First-principles data

compound  case  theory  remark  result
gas-phase ligand exchange between Co(CH2CHCH2)(CO)3 and SiH2Cl2 to form CoCl(CO)3 and SiH2ClCH2CHCH2  -  ωB97X-D3(BJ)  -  R_Co–C (reacting bond in reactant 1) 1.99 angstrom; Mayer bond order of the first reactant's reacting cobalt–carbon bond 1.93; Hirshfeld atomic charge on cobalt in reactant 1 -0.02 e; r(Si-Cl) for the reacting bond of reactant 2 2.04 angstrom; Mayer bond order in reactant 2 of the Si–Cl bond involved in the reaction 1.18; Hirshfeld charge on Si in the second reactant 0.35 e
gaseous CoMe2  name: dimethylcobalt  ωB97X-D3(BJ)  -  central atom–ligand distance d(Co–C) 1.986 angstrom; ∠C–Co–C 147 degrees
gaseous Co(CO)2  name: dicarbonylcobalt  ωB97X-D3(BJ)  -  central atom–ligand distance d(Co–C) 1.803 angstrom; ∠C–Co–C 180 degrees
gaseous Co(C2H4)⁻  triplet, anion of: (ethylene)cobalt  ωB97X-D3(BJ)  a ground state's spin is unsure  central atom–ligand distance d(Co–C) 2.022 angstrom
the product complex of the gas-phase reaction CoCp(CO)2 + SiH(NH2)3 → CoH(CO)2 + Si(NH2)3(cyclo[CHCHCHCHCH])  singlet; second reactant: a molecular model of a hydride on nitride; surface modeled: silicon nitride  ωB97X-V  -  Co–C distance (bond broken in the reaction) 2.08 angstrom; Co-C Mayer bond order (bond broken by the reaction) 1.18; Si–H distance (bond broken in the reaction) 3.21 angstrom; Si-H Mayer bond order (bond broken by the reaction) 0.00; Co-H internuclear distance for the bond formed in going from reactants to products 1.52 angstrom; Mayer bond order of the Co–H bond formed in the reaction 0.68
transition state of the gas-phase silylation CoCp2 + SiH4 → Co(SiH3)Cp + CpH  via the spin-doublet route  ωB97X-D3(BJ)  -  r(Co–C) for the bond being broken 2.00 angstrom; breaking-bond Co-C MBO 1.21; r(H–Si) for the bond being broken 2.05 angstrom; breaking-bond H-Si MBO 0.23; length of the developing cobalt–silicon bond 2.27 angstrom; Mayer bond index for the forming Co-Si bond 0.70
post-reactive complex for Co(CH2CHCH2)(CO)3 + AlH3 → CoH(CO)3 + AlH2(CH2CHCH2) (ligand exchange, gas phase)  calculated as a singlet  ωB97X-D3(BJ)  -  Co–C distance (bond broken in the reaction) 3.83 angstrom; Co-C Mayer bond order (bond broken by the reaction) 0.00; Al–H distance (bond broken in the reaction) 1.82 angstrom; Al-H Mayer bond order (bond broken by the reaction) 0.30; Co-H internuclear distance for the bond formed in going from reactants to products 1.54 angstrom; Mayer bond order of the Co–H bond formed in the reaction 0.56
the product complex of the gas-phase reaction CoCp2 + Si(NH2)4 → Co(NHSi(NH2)3)Cp + CpH  doublet; second reactant: a molecular model of an amino group; surface modeled: silicon nitride  ωB97X-D3(BJ)  -  Co–C distance (bond broken in the reaction) 3.71 angstrom; Co-C Mayer bond order (bond broken by the reaction) 0.00; H–N distance (bond broken in the reaction) 2.55 angstrom; H-N Mayer bond order (bond broken by the reaction) 0.03; Co-N internuclear distance for the bond formed in going from reactants to products 1.86 angstrom; Mayer bond order of the Co–N bond formed in the reaction 0.68
transition state of the gas-phase reaction CoCp(CO)2 + Si(CH3)(OSiH3)3 → Co(CH3)(CO)2 + Si(OSiH3)3(cyclo[CHCHCHCHCH])  singlet path, step 2 of 2; second reactant: a molecular model of a methyl; surface modeled: a low-k organosilicate  ωB97X-D3(BJ)  -  Co–C distance (bond broken in the reaction) 2.04 angstrom; Co-C Mayer bond order (bond broken by the reaction) 0.57; Si–C distance (bond broken in the reaction) 3.06 angstrom; Si-C Mayer bond order (bond broken by the reaction) 0.03; Co-C internuclear distance for the bond formed in going from reactants to products 1.97 angstrom; Mayer bond order of the Co–C bond formed in the reaction 0.97